Calculated properties

When a single Cu adatom at a close-packed step of Ir(100) is calculated with RPBE (remark: the same calculation in r2SCAN+rVV10 missed its lab check on metal adatoms), the E_ads(step foot) relative to the gas-phase atom (negative = exothermic) is -3.548 eV.
When an isolated Cu adatom at an Ru-alloyed close-packed step edge on Cu(100) (Ru in alternate edge sites) is calculated with RPBE (remark: the same calculation in r2SCAN+rVV10 missed its lab check on metal adatoms; the added element's arrangement is assumed), the E_ads(step foot) relative to the gas-phase atom (negative = exothermic) is -2.922 eV.
When a lone rhodium adatom at a B step on Rh(111) whose edge has silver in every second site is calculated with RPBE (remark: the same calculation in r2SCAN+rVV10 missed its lab check on metal adatoms; the adatom is metastable, as it's lower once it enters or rearranges the surface; the added element's arrangement is assumed), the E_ads(step foot) relative to the gas-phase atom (negative = exothermic) is -4.304 eV.
When a single W adatom at an A step (with a square microfacet) of Ru(0001) is calculated with r2SCAN+rVV10 (remark: this method missed its lab check on metal adatoms; the adatom is metastable, as it's lower once it enters or rearranges the surface; the slab's magnetism may be an artefact), the E_ads(step foot) relative to the gas-phase atom (negative = exothermic) is -7.880 eV.
We ran PBEsol on an isolated Mo adatom at an Zn-alloyed close-packed step edge on Mo(110) (Zn in alternate edge sites) (remark: the same calculation in r2SCAN+rVV10 missed its lab check on metal adatoms; the adatom is metastable, as it's lower once it enters or rearranges the surface; the added element's arrangement is assumed) and found that its E_ads(step foot) relative to the gas-phase atom (negative = exothermic) is -6.513 eV.
We ran r2SCAN+rVV10 on an isolated W adatom at the A-type step (square microfacet) of Al(111) (remark: this method missed its lab check on metal adatoms; the adatom is metastable, as it's lower once it enters or rearranges the surface) and found that its E_ads(step foot) relative to the gas-phase atom (negative = exothermic) is -5.574 eV.